C₇H₆BFO₃ [No. 2] by r2SCAN+rVV10 -> electron effective mass m* 10.00 mₑ
CuF₁₂Ta₂ [No. 2] by r2SCAN+rVV10 -> electron DOS effective mass 29 mₑ, Nc at room temperature 3.9e+21 cm⁻³, E(next same-spin CB) − E(lowest CB) 2.99 eV, absolute energy difference between the majority- and minority-spin conduction band edges 3.00 eV, mdh* 22 mₑ, effective density of states in the valence band at room temperature 2.5e+21 cm⁻³